First-principles data

Q: What does scalar-relativistic r2SCAN give for the isolated neutral Zn–In diatomic system (interaction energy as a fraction of the bare internuclear repulsion, lowest state identified) (remark: not checked against measurements)?
A: The screening function of the repulsive pair potential at 0.7 Å is 0.0225, the screening function of the repulsive pair potential at 0.8 Å is 0.0158, the screening function of the repulsive pair potential at 0.9 Å is 0.0113, the screening function of the repulsive pair potential at 1 Å is 0.00795, the screening function of the repulsive pair potential at 1.1 Å is 0.00547 and the screening function of the repulsive pair potential at 1.2 Å is 0.00376.

Task: estimate the HSE06 on r2SCAN geometries result for an O atom (bonded to 3 In and 1 Zn at 1.97 to 2.27 Å) in low-density amorphous structure of InGaZnO4 at 5.53 grams per cubic centimetre (quenched sample no. 3, free of defects) (remark: such values missed their lab check; a learned potential made the glass).
Answer: nuclear quadrupole coupling constant C_Q of ¹⁷O 1.48 MHz

Task: estimate the r2SCAN + a Boltzmann size-effect model result for LuOs2 (space group P63/mmc) (J ⟂ [-12-10] within the (10-10) surface plane, single crystal, Fuchs-Sondheimer-type diffuse surfaces with p = 0) (remark: not checked against measurements; its bulk resistivity comes from a calculation that missed its lab check; the mean free path is too short for Boltzmann transport to be reliable).
Answer: resistivity at 295 K for a film thickness of 5 nm 51.4 uOhm cm, resistivity at 295 K for a film thickness of 10 nm 49.6 uOhm cm and resistivity at 295 K for a film thickness of 20 nm 48.8 uOhm cm

Q: What does HSE give for O-deficient site (V_O) with 2 H added, close to the a-Al2O3/a-In3GaZn2O8 interface (a-Al2O3 side of interface 2, d = 0.4 Å) (remark: one site in one model; a nearby site is lower; a lower state of another sort isn't counted; includes a wider rearrangement of the stack; a lower structure may be missing; the passivant doesn't stay bonded at the defect; the defect moves or rebonds away from this site; its depth differs with its charge; not checked against measurements)?
A: The binding energy relative to 2 separated H interstitials 5.8 Å deep in amorphous Al2O3 (positive for binding), with the Fermi level at the a-In3GaZn2O8 VBM is -0.59 eV and the dissociation energy into 2 separate interstitial H atoms 5.8 Å into amorphous Al2O3 (positive if bound), Fermi level at midgap in amorphous In3GaZn2O8 is -0.59 eV.

Task: estimate the scalar-relativistic r2SCAN result for an isolated pair of neutral Kr and Re atoms (lowest electronic state found, spin-unrestricted).
Answer: ⟨S²⟩ at 0.8 Å 0.75, ⟨S²⟩ at 0.9 Å 0.75, ⟨S²⟩ at 1 Å 3.76, ⟨S²⟩ at 1.1 Å 0.76, ⟨S²⟩ at 1.2 Å 0.76 and ⟨S²⟩ at 1.3 Å 0.76

Task: estimate the r2SCAN+rVV10 result for a C atom (in C2F3O2; bonded to 2 O and C) of reacted CF3COOH (split into C2F3O2 (on Hf) and H (on O)) on hydroxylated monoclinic HfO2(-111) surface (2.3 terminal OH/nm², 2.3 bridging OH/nm²) (at a coverage of 0.76/nm²) (remark: other products may be lower).
Answer: shortest C-O bond distance 1.24 Å, maximum bond distance r_max(C–O) 1.26 Å, bonded C–C distance 1.55 Å and Δz above the uppermost heavy atom of the adsorbate-free surface 0.7 Å

Task: estimate the rev-vdW-DF2 result for Mo(321) with adsorbed SiH2F.
Answer: q_Bader(ads) -0.68 e, ΔΦ_ads at an area of 1.11 nm² per adsorbate 0.30 eV and top harmonic vibrational frequency of the adsorbed species 1465 cm⁻¹

Q: What does optB88-vdW//r2SCAN+rVV10 give for (diisopropylamino)silane adsorbed on amorphous Si3N4 with surface densities of 4.3 NH2 and 4.3 NH per nm² (1.16 nm² supercell) (remark: not checked against measurements; one patch of a glass that a learned potential made; the slab has a lower form)?
A: The molecular ΔE_ads (negative for binding) is -0.82 eV.

Task: estimate the r²SCAN result for a H interstitial (H(i)) in rutile TiO2 (space group P42/mnm) (charge +1, Cs symmetry, atom: the defect's H, with 1 O and 1 Ti as neighbours) (remark: the perfect host has unstable modes in r2SCAN).
Answer: ∠O–H–Ti 63 deg, H···O distance to the nearest acceptor that the O–H bond points toward 2.1 Å, donor–acceptor distance d(O···O) for the closest acceptor faced by O–H 3.06 Å and angle at H between the donor O and the nearest acceptor (O) that the O-H group faces 170 deg

Task: estimate the scalar-relativistic ωB97M-V result for the isolated neutral Si–Ru diatomic system (lowest state found, E(AB) − E(A) − E(B)) (remark: not checked against measurements).
Answer: pair interaction energy at an interatomic distance of 1.8 Å -2.552 eV and pair interaction energy at an interatomic distance of 2 Å -3.593 eV

Task: estimate the HSE06 on r2SCAN geometries result for a Ga atom (bonded to 4 O; 3.80 Å from the defect) at an O vacancy holding one H (charge -1; as H on metal; the missing O was bonded to 4 Ga; nearest metals Ga at 1.9 Å, Ga at 2.1 Å, Ga at 2.2 Å, Ga at 2.3 Å and Ga at 3.2 Å) in amorphous Ga2O3 (remark: such values missed their lab check; a learned potential made the glass; metals trap two of the electrons, and in HSE06 such forms are almost never as stable as charge +1).
Answer: ⁷¹Ga QCC (C_Q) -18.7 MHz

Task: estimate the r2SCAN+rVV10 result for a Cl atom (bonded to Al and 2 Ni of the surface) of reacted GeCl4 (split into Cl3Ge (on Al and Ni) and Cl (on Al and Ni)) on clean (110) surface of NiAl (at a coverage of 1.08/nm²) (remark: other products may be lower).
Answer: Cl–Al(surf) bond length 2.31 Å, smallest r(Cl–Ni) to a substrate atom 2.43 Å, longest adsorbate–surface Cl–Ni bond 2.49 Å and Δz above the uppermost heavy atom of the adsorbate-free surface 1.7 Å

Q: What does LAK ΔSCF on r2SCAN geometries give for an O atom (neighbours Ga at 1.86 Å (which has 4 O), Ga at 1.87 Å (4 O), In at 2.18 Å (6 O)) in non-crystalline In–Ga–Zn oxide with [In]:[Ga]:[Zn] = 4:2:3 (quenched sample no. 3, free of defects) (remark: not checked against measurements; a learned potential made the glass)?
A: The ΔBE(O 1s) relative to the O mean in the defect-free film is 0.26 eV.

Q: What does optB88-vdW//rev-vdW-DF2 give for layer of C adatoms on the (10-15) surface of Ru (surface cell area 1.35 nm²) (remark: the surface itself rearranges; may be far too high, as forms that rebuild the surface were set aside)?
A: The adlayer formation energy per adsorbate at 14.0/nm², with gaseous CH4 and H2 as reference states is 2.01 eV.

Task: estimate the GGA-PBEsol result for the step along [1-10] on the (110) surface of WSi2 (C11b structure, unreconstructed, one layer high, from the vicinal (1 1 -1) surface with terraces 7.8 Å wide, lowest-energy edge termination in PBEsol at midway chemical potentials, whose least coordinated atom is Si with 5 neighbours, with 1 more Si atom per period than the crystal and its terraces would have, for the W atom with 9 neighbours within 3.13 Å).
Answer: z − z_bulk (z along the outward normal of the vicinal surface) -0.05 Å, mean bond strain with respect to the bulk crystal -0.9 % and centre of the occupied d band (εd − EF) -2.67 eV

Q: What does ωB97X-D3(BJ) give for gas-phase ligand exchange between Nb(CH3)3Cl2 and BH3 to form NbH(CH3)3Cl and BH2Cl?
A: The length of the reacting Nb–Cl bond in the first reactant is 2.32 Å, the first-reactant Mayer bond order for the Nb–Cl bond that undergoes reaction is 1.15, the Hirshfeld partial charge on the Nb atom of the first reactant is 0.79 e, the length of the reacting B–H bond in the second reactant is 1.20 Å, the B–H Mayer bond order in the second reactant (reacting bond) is 0.98 and the Hirshfeld charge at the B center of the second reactant is 0.18 e.

Q: What does r2SCAN-D4/SMD//B3LYP-D4 give for the aqueous cleavage of the Si-H bond of Si(SiH3)3-H (a cluster model of silicon) by two HF (direct mechanism with no adduct intermediate, 3 additional explicit waters, preformed etchant complex at 1 mol/L) (remark: this method missed its lab check)?
A: The Gibbs free energy of the reactant complex relative to the separated reactants at 25 °C is 32.9 kJ/mol, the Gibbs energy of the activated complex minus that of the isolated reactants at 25 °C (Si–F formation and Si–H rupture with 5-fold hydrogen transfer) is 89.9 kJ/mol and the ΔGPC relative to isolated reactants (T = 25 °C) is -7.3 kJ/mol.

Q: What does LAK on r2SCAN geometries give for an In atom (neighbours O at 2.00, 2.03, 2.08, 2.36 and 2.45 Å; nearest metal Ga at 3.01 Å; 4.17 Å from the defect) at interstitial H (charge 0; as H on metal; nearest metals Zn at 1.7 Å, Zn at 1.8 Å, Ga at 2.9 Å, Ga at 3.0 Å and In at 3.1 Å) in non-crystalline In–Ga–Zn oxide with [In]:[Ga]:[Zn] = 1:4:1 (remark: a learned potential made the glass; the structure isn't a minimum in HSE06; the isotropic part lacks core polarization; this form is never the stable one in HSE06)?
A: The Fermi contact term for ¹¹⁵In is -29.4 MHz, the principal value of A(¹¹⁵In) with the smallest magnitude is -27.5 MHz, the second-strongest principal hyperfine coupling to the indium-115 nucleus is -30.0 MHz and the principal hyperfine parameter Aii of ¹¹⁵In (largest in magnitude) is -30.8 MHz.

Q: What does LAK ΔSCF on r2SCAN geometries give for a Ga atom (with a share of the trapped electrons; neighbours O at 1.84, 1.95 and 1.95 Å; nearest metal Ga at 2.41 Å; 2.42 Å from the defect) at interstitial H (charge -1; as a hydroxyl; nearest metals Ga at 2.3 Å, Ga at 2.4 Å, Ga at 2.4 Å, Ga at 2.9 Å and Ga at 3.0 Å) in amorphous GaZnO_x (Ga/Zn = 5/1) (remark: not checked against measurements; a learned potential made the glass; metals trap two of the electrons, and in HSE06 such forms are almost never as stable as charge +1; without the cell's charged background, about 0.2 eV higher per unit of positive charge)?
A: The ΔBE(Ga 2p) relative to the Ga mean in the defect-free film is -0.88 eV.

Q: What does transition-state theory on optB88-vdW//r2SCAN+rVV10 give for the reaction O-[C3H9Si]* + Mo(NtBu)2(NMe2)2 → O-Mo(NtBu)2(NMe2)* + [C3H9Si]NMe2 (Mo(NtBu)2(NMe2)2 = bis(tert-butylimido)bis(dimethylamido)molybdenum) at a full inhibitor layer of (dimethylamino)trimethylsilane (bound by SiMe3(NMe2) + H* → SiC3H9* + C2H7N; 2.7 per nm²), less one molecule per cell, on amorphous Al2O3 with 7.2 OH per 100 Å² of surface (surface cell area 1.11 nm², p = 10 Pa) (remark: not checked against measurements; crowded by its periodic images; one patch of a glass that a learned potential made; the slab has a lower form; with estimated vibrations)?
A: The log10 of the net turnover frequency in s⁻¹ at 150 °C, neglecting competing reactions is -10.8, the log10 of the net turnover frequency in s⁻¹ at 250 °C, neglecting competing reactions is -9.0 and the log10 of the net turnover frequency in s⁻¹ at 350 °C, neglecting competing reactions is -8.4.

Q: What does ωB97M-V//ωB97X-D3(BJ) give for the gas-phase DEA reaction SiF(NH2) + e⁻ → Si(NH2)⁻ + F (remark: not checked against measurements; a ground state's spin is unsure)?
A: The thermodynamic energy threshold E_thr at 0 K is 6.47 eV.

Q: What does LDA on r2SCAN+rVV10 geometries give for a (001) slab in vacuum with 4 cation layers cleaved from bulk α-PbO2-type SnO2 (space group Pbcn) (4.7 x 5.7 x 5.2 Å reference cell for hkl, uncovered surfaces) (remark: not checked against measurements; it may have no barrier to the lower form; only metastable)?
A: The specific surface energy (mean of both faces) is 1.77 J/m², the energy relative to bulk rutile (P42/mnm) is 786.1 meV per cation and the unsigned vacuum potential jump ΔV_vac between opposite faces is 0.16 eV.

Q: What does PBEsol on HSE06 geometries give for the model's 7 Si atoms bonded to two O and two Si in the Si in a stack of SiO2 film on the Si(001) substrate in model 2 (remark: atoms' shifts narrowly missed their lab check; one small model of the interface; the frozen core made Si's shifts 12% too large in test molecules)?
A: The average initial-state Si 2p core-level shift relative to the mean binding energy inside the silicon is 0.95 eV, the initial-state Si 2p XPS shift (minimum, referenced to the average peak position inside the Si) is 0.76 eV and the upper end of the range of initial-state Si 2p BE shifts from the mean line inside the Si is 1.22 eV.

Q: What does BEEF-vdW on rescaled rev-vdW-DF2 geometries give for Sb in place of one Cu atom 5.4 Å below the Cu(100) surface (remark: the same calculation in rev-vdW-DF2 missed its lab check on pure metals)?
A: The substitutional impurity formation energy (μ_Sb set by gaseous SbH3 minus 3/2 H2, μ_Cu by bulk solid Cu) is -0.86 eV.

Q: What does rev-vdW-DF2//r2SCAN+rVV10 give for EtOH adsorbed on Ge(100)-(2×1), with one H on each dimer atom (associative (non-dissociative) adsorption at 0.78 nm⁻²) (remark: not checked against measurements)?
A: The E_ads (negative for stable adsorption) is -0.30 eV.

Task: estimate the transition-state theory on ωB97M-V//r2SCAN+rVV10 result for the etch step (*Si)2(*SiBr)SiBr + HBr(g) → (*Si)(*SiBr)SiBr2 + *SiH (HBr breaking the Si-Si back bond) on Si(100)-(2×1), with one Br on each dimer atom (1.18 nm² cell) (remark: r2SCAN+rVV10 missed its lab check on barriers; a higher saddle may lie on the way; other bonds change too).
Answer: log10(rate/s⁻¹) per free site, from the gas at 1 Torr and 25 °C -31.6, log10(rate/s⁻¹) per free site, from the gas at 1 Torr and 250 °C -16.9, log10(rate/s⁻¹) per free site, from the gas at 1 Torr and 600 °C -9.0, log10 of the rate coefficient in s⁻¹ for crossing the activation barrier from the adsorbed state, 25 °C -25.5 and log10 of the rate coefficient in s⁻¹ for crossing the activation barrier from the adsorbed state, 250 °C -9.7

Task: estimate the r2SCAN+rVV10 result for Pca2₁ HfO2 with 6.25% Lu on cation sites, compensated by vacancies on 1.56% of O sites (relaxed lattice parameters and positions (zero stress), one Hf30Lu2O63 SQS, no configurational averaging) (remark: not checked against measurements).
Answer: Hill average of the bulk modulus, KH 223 GPa and Hill shear modulus, GH 112 GPa

Task: estimate the scalar-relativistic MP2 result for an isolated pair of neutral Fe and Os atoms (lowest electronic state found, relative to the separate atoms) (remark: not checked against measurements; lacks spin-orbit coupling, which matters here; far from CCSD(T), as second order isn't enough).
Answer: pair interaction energy at an interatomic distance of 1.3 Å 22.67 eV

Task: estimate the rev-vdW-DF2 with spin-orbit coupling result for a 4-layer stack of BN in Ab Ca Ab Bc stacking (stacking sequence read from the bottom up, capital letters denote anions) (remark: not checked against measurements).
Answer: average electrostatic potential at the atoms of layer 2 relative to those of layer 1 (layers numbered from the bottom) -103.1 mV, average electrostatic potential at the atoms of layer 3 relative to those of layer 2 (layers numbered from the bottom) 136.3 mV and average electrostatic potential at the atoms of layer 4 relative to those of layer 3 (layers numbered from the bottom) 108.1 mV

Task: estimate the r2SCAN ΔSCF on r2SCAN+rVV10 geometries result for a surface Ir atom (bonded to 9 Ir, and to P of the adsorbate; 0.1 Å above the adsorbate-free surface's top heavy atom) beside reacted PH3 (split into PH2 (on Ir) and H (on Ir)) on adsorbate-free Ir (111) facet (at a coverage of 0.98/nm²) (remark: its lab check passed, but had no case like this; other products may be lower).
Answer: iridium 4f7/2 electron binding energy below the Fermi level after calibration against a single experimental peak 60.64 eV, Ir 4f7/2 binding energy shift relative to the substrate peak -0.17 eV, initial-state Ir 4f7/2 chemical shift referenced to the substrate signal -0.34 eV and final-state component of the Ir 4f7/2 CLS (referenced to the substrate line) 0.17 eV

Task: estimate the ωB97M-V/SMD//B3LYP-D4 result for the aqueous cleavage of the Si-Ge bond of SiH(OH)2-GeH3 (a cluster model of SiGe) by HF (3 further explicit waters, etchant at 1 mol/L, associative path) (remark: this method missed its lab check).
Answer: Gibbs free energy of the reactant complex relative to the separated reactants at 25 °C 18.8 kJ/mol, G(TS1) − ΣG(isolated reactants) at 25 °C (Si–F bond formation and 2 H transfers) 52.5 kJ/mol, ΔG(INT1, adduct) at 25 °C relative to separated reactants 47.8 kJ/mol, Gibbs energy at 25 °C of the second transition state, where the silicon–germanium bond breaks, referenced to infinitely separated reactants 53.5 kJ/mol, Gibbs energy of the 2nd intermediate with respect to the infinitely separated reactants at 25 °C (bond ruptured, new group attached to the centre) 30.2 kJ/mol and ΔGPC relative to isolated reactants (T = 25 °C) -105.6 kJ/mol

Task: estimate the r²SCAN result for an O atom (bonded to 3 In and 2 Zn; 3.59 Å from the defect) at interstitial H (charge -1; as H on metal; nearest metals Zn at 1.6 Å, In at 2.3 Å, In at 2.5 Å, Zn at 2.8 Å and In at 3.1 Å) in amorphous In-Zn oxide (In:Zn = 1:2) (remark: not checked against measurements; a learned potential made the glass; the structure isn't a minimum in HSE06; usually not the lowest form at this charge; includes a lasting rearrangement of the glass; without the cell's charged background, about 0.2 eV higher per unit of positive charge; with the core hole its sign may differ).
Answer: initial-state oxygen 1s core-electron binding energy minus its mean value in the film without defects -0.56 eV and ΔEB(O 1s, initial state) with respect to the same site in the defect-free cell -0.24 eV